Simulation summary

| Compound | Theory | Result |
|---|---|---|
| I-4 Cu2ZnSnS4(001) on I41/amd In2S3(001) | r²SCAN+rVV10 | closest atomic contact across the interface 2.36 Å; interfacial dipole shift -0.295 eV |
| F4̄3m ZnTe (110)/P4₁2₁2 TeO₂ (101) interface | r²SCAN+rVV10 with HSE06 band edges | barrier height for holes going from ZnTe to TeO₂ 2.30 eV; barrier height for electrons going from TeO₂ to ZnTe 0.207 eV |